Calculated properties

Crystal; Symmetry; System; Method; Result; observed
marcasite-type iron diphosphide; -; +3% (001) biaxial strain; PBEsol; "lattice constant a 5.070 Å; lattice constant b 5.752 Å; lattice constant c 2.651 Å; density 5.059 g/cm³; mean distance to the nearest neighbour 2.263 Å; shortest distance from Fe to its first shell of neighbours 2.263 Å"; "FeP2 (oP6, Pnnm): a = 4.99 Å (on the paper's own axes); unstrained FeP2 (loellingite, Pnnm): density 5.11 g/cm³ (298 K)"
Pb5S3Te2; I4/mmm, #139; -0.75% (110) biaxial strain; LDA; "lattice constant a 4.305 Å; lattice constant c 30.02 Å; density 8.284 g/cm³; mean distance to the nearest neighbour 2.904 Å; shortest distance from Te to its first shell of neighbours 3.044 Å; longest distance from Te to its first shell of neighbours 3.222 Å"; -
calcium thiogallate; Cccm, #66; -; PBEsol; "lattice constant a 6.006 Å; lattice constant b 9.992 Å; lattice constant c 10.05 Å; density 3.389 g/cm³; mean distance to the nearest neighbour 2.386 Å"; -
ZnMgSe2; P3m1, #156; -1.6% (0001) biaxial strain; PBEsol; "lattice constant a 4.020 Å; lattice constant c 6.793 Å; density 4.324 g/cm³; mean distance to the nearest neighbour 2.462 Å; shortest distance from Mg to its first shell of neighbours 2.513 Å; longest distance from Mg to its first shell of neighbours 2.579 Å"; -